Computed values

ordered Sn0.5Si0.5O2 in C2, No. 5 by GGA-PBEsol => cell volume per atom 17.9 Å³ per atom
ordered Ba0.5Sr0.5Hf0.5Ti0.5O3 in F-43m, No. 216 by GGA-PBEsol => cell volume per atom 13.2 Å³ per atom
ordered Cd0.75Hg0.25Te in Cm, No. 8 by GGA-PBEsol => cell volume per atom 34.5 Å³ per atom
Si2CN4 in Aea2, No. 41 by GGA-PBE => cell volume per atom 13.5 Å³ per atom
B2 Mo0.5W0.5 by SevenNet-0 (machine-learned potential) => cell volume per atom 16.1 Å³ per atom
Ge4BiSb3Te10 in Pm by GGA-PBEsol (remark: doubtful: the k-mesh, or the interpolation on it, may be too coarse) => cell volume per atom 30.6 Å³ per atom
CrFeAs2 in Pmc21, No. 26 by SevenNet-l3i5 (machine-learned potential) (remark: doubtful: it relaxed to a cell whose proportions differ from the given one's by over 8%) => cell volume per atom 14.2 Å³ per atom
ordered Cd0.5Zn0.5S in R3m, No. 160 by GGA-PBEsol => cell volume per atom 21.9 Å³ per atom